Calculated properties

According to DFT (r2SCAN), a Si dangling bond (backed by two Si and one Ge, a model of the Pb1 centre) near the interface of SiO2 on Si0.5Ge0.5(001) strained to the silicon lattice (1.0 Å into the Si0.5Ge0.5 from interface 1, total charge 0, reaction: Si• + H2 → Si-H + H) (remark: one path at one site in one model; the same calculation in HSE06 missed its lab check) has an energy of the initial state relative to the neutral dangling bond alone and H2 in the gas of 0.11 eV, an energy of the transition state relative to the neutral dangling bond alone and H2 in the gas of 1.34 eV, an energy of the final state relative to the neutral dangling bond alone and H2 in the gas of 1.26 eV and a reaction energy from separated reactants to separated products of 1.34 eV. At the r2SCAN+rVV10 level, a Si dangling bond (O_3≡Si•) near the nitrided SiO2/Si(001) interface (5.8 Å into the amorphous SiO2 from interface 1, total charge 0, reaction: Si• + H2 → Si-H + H) (remark: one path at one site in one model; the same calculation in HSE06 missed its lab check) shows an energy of the initial state relative to the neutral dangling bond alone and H2 in the gas of 0.42 eV, an energy of the transition state relative to the neutral dangling bond alone and H2 in the gas of 0.81 eV, an energy of the final state relative to the neutral dangling bond alone and H2 in the gas of 0.61 eV and a reaction energy from separated reactants to separated products of 0.54 eV. At the HISS level, an N dangling bond (backed by three Ga) near the interface of Si3N4 on the polar faces of GaN (0.8 Å into the GaN from interface 2, the N face, (000-1), of GaN against Si3N4, total charge 0, reaction: N• + H2 → N-H + H) (remark: one path at one site in one model; the released atom ends up bonded, not free; the reactants have a lower arrangement; not checked against measurements) shows an energy of the initial state relative to the neutral dangling bond alone and H2 in the gas of 0.32 eV. At the RPBE level, a Si₂Ge≡Si• centre near the HfO2/SiO2/Si0.75Ge0.25(001) interface, Si0.75Ge0.25 pseudomorphically strained to Si (0.4 Å into the Si0.75Ge0.25 from interface 1, the upper (001) face of Si0.75Ge0.25 against SiO2, total charge 0, reaction: Si• + H2 → Si-H + H) (remark: one path at one site in one model; the released atom ends up bonded, not free; the same calculation in HSE06 missed its lab check) shows an energy of the initial state relative to the neutral dangling bond alone and H2 in the gas of 0.00 eV and a reaction energy from separated reactants to separated products of 1.26 eV. At the RPBE level, a Si₃≡C• centre near the nitrided SiO2/4H-SiC interfaces on the polar faces (0.9 Å into the 4H-SiC from interface 2, the C face, (000-1), of 4H-SiC against nitrided SiO2, total charge 0, reaction: C• + H2 → C-H + H) (remark: one path at one site in one model; the same calculation in HSE06 missed its lab check) shows an energy of the initial state relative to the neutral dangling bond alone and H2 in the gas of 1.11 eV, an energy of the transition state relative to the neutral dangling bond alone and H2 in the gas of 1.15 eV, an energy of the final state relative to the neutral dangling bond alone and H2 in the gas of 1.15 eV and a reaction energy from separated reactants to separated products of 0.48 eV. At the RPBE level, DB_In (back bonds to 2 As + 1 O) near the HfO2/InAs interface on the In-terminated (001) face of InAs (0.3 Å into the InAs from interface 1, the upper cation-terminated (001) face of InAs against HfO2, total charge 0, reaction: In• + H2 → In-H + H) (remark: one path at one site in one model; the released atom ends up bonded, not free; an end point may not be fully relaxed; not checked against measurements) shows an energy of the initial state relative to the neutral dangling bond alone and H2 in the gas of 0.49 eV, an energy of the transition state relative to the neutral dangling bond alone and H2 in the gas of 1.84 eV and a reaction energy from separated reactants to separated products of 2.30 eV. At the DFT (r2SCAN) level, a Si dangling bond (backed by three Si, a centre of the Pb family) near the interface of Si(001)/Si4O5N2 system (0.9 Å into the Si from interface 1, total charge 0, reaction: Si• + H2 → Si-H + H) (remark: one path at one site in one model; the released atom ends up bonded, not free; the reactants have a lower arrangement; the same calculation in HSE06 missed its lab check) shows an energy of the initial state relative to the neutral dangling bond alone and H2 in the gas of 0.71 eV. According to r2SCAN+rVV10, a Si dangling bond (backed by three Si, a centre of the Pb family) near the interface of SiO2 on Si0.75Ge0.25(110) strained to the silicon lattice (0.7 Å into the Si0.75Ge0.25 from interface 2, total charge 0, reaction: Si• + H2 → Si-H + H) (remark: one path at one site in one model; the released atom ends up bonded, not free; the same calculation in HSE06 missed its lab check) has an energy of the initial state relative to the neutral dangling bond alone and H2 in the gas of 0.37 eV, an energy of the transition state relative to the neutral dangling bond alone and H2 in the gas of 1.38 eV, an energy of the final state relative to the neutral dangling bond alone and H2 in the gas of 0.78 eV and a reaction energy from separated reactants to separated products of 1.27 eV. According to RPBE, a Ge dangling bond bonded to two O atoms and one Ge atom near the interface between GeO2 and Ge(001) in model 2 (1.1 Å into the amorphous GeO2 from interface 1, total charge 0, reaction: Ge• + H2 → Ge-H + H) (remark: one path at one site in one model; not checked against measurements) has an energy of the initial state relative to the neutral dangling bond alone and H2 in the gas of 0.37 eV, an energy of the transition state relative to the neutral dangling bond alone and H2 in the gas of 1.93 eV and a reaction energy from separated reactants to separated products of 1.67 eV. At the DFT (r2SCAN) level, an N dangling bond bonded to three Ga, close to the interface of SiO2 on polar Al0.25Ga0.75N faces (1.0 Å into the Al0.25Ga0.75N from interface 2, the N face, (000-1), of Al0.25Ga0.75N against SiO2, total charge 0, reaction: N• + H2 → N-H + H) (remark: one path at one site in one model; not checked against measurements) shows an energy of the initial state relative to the neutral dangling bond alone and H2 in the gas of 0.71 eV, an energy of the transition state relative to the neutral dangling bond alone and H2 in the gas of 1.08 eV, an energy of the final state relative to the neutral dangling bond alone and H2 in the gas of 0.22 eV and a reaction energy from separated reactants to separated products of 0.10 eV. At the LC-ωPBE level, trivalent Si center back-bonded to two Si atoms and one O atom near the interface of Si(001)/SiO2/Hf0.5Zr0.5O2 (0.5 Å into the Si from interface 4, the lower (001) face of Si against SiO2, total charge 0, reaction: Si• + H2 → Si-H + H) (remark: one path at one site in one model; the released atom ends up bonded, not free; the same calculation in HSE06 missed its lab check) shows an energy of the initial state relative to the neutral dangling bond alone and H2 in the gas of -0.10 eV, an energy of the transition state relative to the neutral dangling bond alone and H2 in the gas of 0.84 eV, an energy of the final state relative to the neutral dangling bond alone and H2 in the gas of -0.62 eV and a reaction energy from separated reactants to separated products of 0.79 eV. At the hybrid DFT (HSE06) level, a Ga DB backed by three N atoms near the GaN(1-100)/SiO2 interface (0.7 Å into the GaN from interface 2, total charge 0, reaction: Ga• + H2 → Ga-H + H) (remark: one path at one site in one model; not checked against measurements) shows an energy of the initial state relative to the neutral dangling bond alone and H2 in the gas of 0.15 eV, an energy of the final state relative to the neutral dangling bond alone and H2 in the gas of 1.34 eV and a reaction energy from separated reactants to separated products of 1.25 eV. According to HISS, a carbon dangling bond back-bonded to three silicon atoms near the interface of Al2O3 with the (0001) face of 4H-SiC (1.0 Å into the 4H-SiC from interface 2, the C face, (000-1), of 4H-SiC against Al2O3, total charge 0, reaction: among the atoms of C• + H2, a step that breaks C-H and Al-H and forms C-H, Al-H and Al-H) (remark: one path at one site in one model; the dangling bond's spin starts on another atom; an end point may not be fully relaxed; the path dips below its start; the same calculation in HSE06 missed its lab check) has an energy of the initial state relative to the neutral dangling bond alone and H2 in the gas of 1.46 eV. At the RPBE level, a threefold-coordinated Si atom with one dangling bond and three N neighbours, near the interface between Si3N4 and the polar faces of Al0.25Ga0.75N (5.1 Å into the amorphous Si3N4 from interface 2, the N face, (000-1), of Al0.25Ga0.75N against Si3N4, total charge 0, reaction: Si• + H2 → Si-H + H) (remark: one path at one site in one model; not checked against measurements) shows an energy of the initial state relative to the neutral dangling bond alone and H2 in the gas of 0.69 eV, an energy of the transition state relative to the neutral dangling bond alone and H2 in the gas of 1.22 eV, an energy of the final state relative to the neutral dangling bond alone and H2 in the gas of 1.18 eV and a reaction energy from separated reactants to separated products of 0.83 eV. According to hybrid DFT (HSE06), an N DB (backed by 2 Ga + 1 Al) near the Al2O3/Al0.25Ga0.75N(0001) interface (1.1 Å into the Al0.25Ga0.75N from interface 2, the N face, (000-1), of Al0.25Ga0.75N against Al2O3, total charge 0, reaction: N• + H2 → N-H + H) (remark: one path at one site in one model; the start was held apart, and is no minimum; not checked against measurements) has an energy of the initial state relative to the neutral dangling bond alone and H2 in the gas of 0.85 eV. At the RPBE level, an interfacial Ge dangling bond (Si₂Ge back-bonds) at SiO2 on unstrained Si0.25Ge0.75(001) (0.9 Å into the Si0.25Ge0.75 from interface 1, total charge 0, reaction: Ge• + H2 → Ge-H + H) (remark: one path at one site in one model; the released atom ends up bonded, not free; the same calculation in HSE06 missed its lab check) shows an energy of the initial state relative to the neutral dangling bond alone and H2 in the gas of 0.19 eV, an energy of the transition state relative to the neutral dangling bond alone and H2 in the gas of 0.85 eV and a reaction energy from separated reactants to separated products of 1.51 eV.